First-principles data

compound, symmetry, system, functional, result
ErCu4Be, P-6m2, "(10-10) surface, slab: large", r2SCAN, ΔE_ads(H₂O) at the r²SCAN level -1.02 eV; ΔE_ads(NH₃) at the r²SCAN level -1.07 eV; r2SCAN adsorption energy difference (H₂O minus NH₃) 0.057 eV
Cu3Au-type Cu₃Pd(111) surface, -, -, r2SCAN, ΔE_ads(H₂O) at the r²SCAN level -0.33 eV; ΔE_ads(NH₃) at the r²SCAN level -0.69 eV; r2SCAN adsorption energy difference (H₂O minus NH₃) 0.36 eV
LaCu2O4, C2/c, (111) surface, r2SCAN, ΔE_ads(H₂O) at the r²SCAN level -0.93 eV; ΔE_ads(NH₃) at the r²SCAN level -1.02 eV; r2SCAN adsorption energy difference (H₂O minus NH₃) 0.088 eV
cubic Cu₃LaNi₄O₁₂(110) surface, "Im3̄, #204", -, r2SCAN, ΔE_ads(H₂O) at the r²SCAN level -0.93 eV
orthorhombic Cu₁₁Y₃, "Immm, #71", -, r2SCAN, ΔE_ads(H₂O) at the r²SCAN level -0.87 eV; ΔE_ads(NH₃) at the r²SCAN level -1.05 eV; r2SCAN adsorption energy difference (H₂O minus NH₃) 0.178 eV
orthorhombic AgSc₃, "Imma, #74", -, r2SCAN, ΔE_ads(H₂O) at the r²SCAN level -1.07 eV; ΔE_ads(NH₃) at the r²SCAN level -1.14 eV; r2SCAN adsorption energy difference (H₂O minus NH₃) 0.073 eV
cubic Cu₃MnTe₄(111) surface, "P4̄3m, #215", -, r2SCAN, ΔE_ads(H₂O) at the r²SCAN level -0.72 eV
monoclinic Ag₈InZn₄, "C2/m, #12", -, r2SCAN, ΔE_ads(H₂O) at the r²SCAN level -0.27 eV; ΔE_ads(NH₃) at the r²SCAN level -0.55 eV; r2SCAN adsorption energy difference (H₂O minus NH₃) 0.277 eV
rhombohedral Cu₃O₆Ru(123̄2) surface, "R3̄, #148", -, r2SCAN, ΔE_ads(H₂O) at the r²SCAN level -0.89 eV; ΔE_ads(NH₃) at the r²SCAN level -1.36 eV; r2SCAN adsorption energy difference (H₂O minus NH₃) 0.47 eV
Ni3Cu, Pm-3m, (111) surface, r2SCAN, ΔE_ads(H₂O) at the r²SCAN level -0.47 eV; ΔE_ads(NH₃) at the r²SCAN level -0.91 eV; r2SCAN adsorption energy difference (H₂O minus NH₃) 0.439 eV
orthorhombic Cu₃Nb, "Pmmn, #59", -, r2SCAN, ΔE_ads(H₂O) at the r²SCAN level -0.72 eV; ΔE_ads(NH₃) at the r²SCAN level -1.04 eV; r2SCAN adsorption energy difference (H₂O minus NH₃) 0.326 eV
cubic MgPRu₂(110) surface, "Fm3̄m, #225", slab: large, r2SCAN, ΔE_ads(H₂O) at the r²SCAN level -0.84 eV; ΔE_ads(NH₃) at the r²SCAN level -0.94 eV; r2SCAN adsorption energy difference (H₂O minus NH₃) 0.104 eV